DFT results

With hybrid DFT (HSE06), we obtain for the Cᵢ defect in baddeleyite-type HfO₂ (most favourable atomic arrangement for each defect charge) (remark: not checked against measurements) a formation energy relative to the unstrained crystal at -1.5% hydrostatic volume strain, charge +4, Fermi energy at the valence band edge of 26 meV, a formation energy relative to the unstrained crystal at +1.5% hydrostatic volume strain, charge +4, Fermi energy at the valence band edge of -116 meV, a formation energy at -2% (001) biaxial strain relative to the unstrained crystal, charge state +4, Fermi level at the valence band maximum of 20 meV, a formation energy at +2% (001) biaxial strain relative to the unstrained crystal, charge state +4, Fermi level at the valence band maximum of -307 meV, a strain-induced shift in formation energy for charge state q = +4 with EF at the valence band maximum, uniaxial stress along [100], ε = -1% of -159 meV and a strain-induced shift in formation energy for charge state q = +4 with EF at the valence band maximum, uniaxial stress along [100], ε = +1% of 131 meV.
With hybrid DFT (HSE06), we obtain for C_S in free-standing monolayer 1T-ZrS₂ (remark: the same atoms are lower as another defect; one charge is never the lowest in HSE06 (negative U); such values missed their lab check) an ε(1+/0) − Ev of 0.90 eV, an Ec − ε(1+/0) of 1.16 eV, a (+1/0) transition level referenced to vacuum of -6.21 eV, an ε(0/1−) − Ev of 1.57 eV, an Ec − ε(0/1−) of 0.48 eV and a (0/-1) transition level referenced to vacuum of -5.54 eV.
With r²SCAN on r²SCAN+rVV10 geometries, we obtain for a surface Mo atom (bonded to 10 Mo, and to O of the adsorbate; 0.1 Å above the adsorbate-free surface's top heavy atom; one of 6 alike) beside reacted H2O2 (split into 2 × OH (on Mo)) on adsorbate-free Mo(110) (adsorbed at a surface density of 0.89 × 10¹⁴ per cm²) (remark: other products may be lower) a ground-state QTAIM charge of Mo of 0.15 e, a Q_Bader of Mo (final state, incl. core-hole charge) of -0.27 e and a range of initial-state Mo 3d5/2 core-level shifts among like atoms (max − min) of 0.13 eV.
Calculations on one H2 molecule in amorphous AlN (at one cell's lowest site, centred 2.37 Å from the nearest atom of the undisturbed glass, closest contact H to N 2.21 Å) with r²SCAN on r²SCAN+rVV10 geometries (remark: not checked against measurements; a learned potential made the glass; for the intact gas, which may also react with the glass) yield a binding energy of the dissolved species in the host (free gas as zero, negative if bound) of 0.25 eV.
With r²SCAN+rVV10 on rescaled rev-vdW-DF2 geometries, we obtain for a layer of atomic N on the Ru(0001) surface (10.5 N atoms/nm²) (remark: the same calculation in rev-vdW-DF2 missed its lab check on pure metals; metastable, as a structure with two adatoms bonded lies lower) a mean adsorption energy per N atom (N taken from gaseous NH3 minus 3/2 H2, negative if exothermic) of 0.57 eV.
With r²SCAN+rVV10, we obtain for the reaction O-MoCl4* + N2H4 → O-MoCl3(NHNH2)* + HCl (co-reactant's ligand exchange; following O-H* + MoCl5 → O-MoCl4* + HCl; the grafted Mo is bonded to one O of the surface) on α-cristobalite SiO2(101) with 4.9 single silanols per nm² (1.63 nm² cell) (remark: this method missed its lab check on barriers; a lower path may exist) a forward reaction barrier from the adsorbed state of 1.40 eV, a TS energy vs. separated reactants of -0.41 eV and a ΔE‡_rev (adsorbed products) of 0.51 eV.
Calculations on the aqueous conversion of [Cu(C3H3NS)(H2O)5]²⁺ (octahedral, doublet, ligand bound by 1 ring N) to [Cu(C3H3NS)(H2O)3]²⁺ (square planar, doublet, ligand bound by 1 ring N) (balanced by liquid water; ligand, in any protonation state: thiazole) with PBE0-D3(BJ)/SMD//B3LYP-D4 with no outer waters (remark: not checked against measurements) yield a ΔG°(25 °C) of 21.5 kJ/mol.
Calculations on an O atom (bonded to 2 Ga and 1 Zn; 3.86 Å from the defect) at an O vacancy holding two H (charge +2; as one H on metal and a hydroxyl; the missing O was bonded to 2 Ga and 1 Zn; nearest metals Ga at 1.8 Å, Zn at 2.0 Å, Ga at 2.7 Å, Zn at 3.1 Å and Zn at 3.6 Å) in amorphous InGaZnO4 of low density (5.24 g/cm³) with DFT (r2SCAN) (remark: such values missed their lab check; a learned potential made the glass) yield a ¹⁷O quadrupole coupling constant (C_Q) of 5.23 MHz and an electric field gradient asymmetry parameter of 0.20.
With harmonic transition-state theory on optB88-vdW//rev-vdW-DF2, we obtain for the surface step AlH₂(N(CH₃)₂)* → AlH(N(CH₃)₂)* + H* on the Al-terminated Al₃Ti(110) surface (remark: the same calculation in rev-vdW-DF2 missed its lab check on barriers) a log10 of the forward rate coefficient in s⁻¹ at 200 °C of 9.4, a log10 of the forward rate coefficient in s⁻¹ at 300 °C of 10.1, a log10 of the forward rate coefficient in s⁻¹ at 400 °C of 10.7, a log10 of the reverse rate constant in s⁻¹ at 300 °C, per site at unit coverages of 10.5 and a log10 of the reaction probability per incident gas molecule at 300 °C of 0.0.
Calculations on aqueous-phase C₃H₅NO₂S²⁻ (singlet; ligand, in any protonation state: L-cysteinate) with ωB97M-V/SMD//B3LYP-D4 with no outer waters yield an energy of the highest occupied molecular orbital of -6.963 eV, a lowest unoccupied molecular orbital (LUMO) energy (state may be diffuse) of 1.142 eV, a Gibbs energy of solvation in a continuum solvent of -797.3 kJ/mol and a magnitude of the dipole moment with the center of mass as origin of 2.19 D.
With r²SCAN+rVV10, we obtain for the reaction Si-CH3 + H2 → Si-H + CH4 of one molecule with one Si-CH3 bond in methylated silica glass (SiCOH) with three Si atoms for every two methyl groups (simulation cell Si₂₇C₁₈O₄₅H₅₄) (lowest obtained in a survey of bonds of the same type) (remark: this method missed its lab check on reaction energies; the glass is a bond-switching model) a reaction energy E_rxn (w.r.t. the isolated molecule and bare glass, by-product outgassed, negative if downhill) of -0.15 eV.
Calculations on the reaction N-SiH2Cl* + N2H4 → N-SiH2(NHNH2)* + HCl (co-reactant's ligand exchange; following N-H* + SiH2Cl2 → N-SiH2Cl* + HCl; the grafted Si is bonded to one NH of the surface) on β-phase Si₃N₄(0001) with surface group densities of 6.0 nm⁻² (NH₂) and 6.0 nm⁻² (NH) (lateral cell area of 1.50 nm²) with r²SCAN+rVV10 (remark: not checked against measurements) yield an energy of adsorption before reaction, with negative values for bound states of -0.47 eV.
With ωB97X-D3(BJ), we obtain for gaseous MoOF (name: fluorooxomolybdenum) a harmonic frequency 1 of 3 (lowest to highest) of 186 cm⁻¹, a harmonic frequency 2 of 3 (lowest to highest) of 650 cm⁻¹ and a harmonic frequency 3 of 3 (lowest to highest) of 1064 cm⁻¹.
Calculations on splitting of AlH(N(CH₃)₃)* into AlH* and N(CH₃)₃* on the Al/Rh termination of RhAl(110) with rev-vdW-DF2 (remark: this method missed its lab check; further bonds break past the saddle) yield an activation barrier relative to the adsorbed reactant of 1.18 eV.
With DFT (r2SCAN), we obtain for the (110) APB in SiC (F4̄3m) (after in-plane rigid-body translation from the ideal structure, free electron concentration 10×10²⁰ cm⁻³) a normal displacement across the fault (positive for expansion) of 0.093 Å.
Calculations on the GaN(101̄0)-supported Ni_3 cluster (bare support) (no reaction with the surface) with r²SCAN+rVV10 (remark: this method missed its lab check) yield an energy of the heaped or upright form less the flat-lying form of 0.80 eV.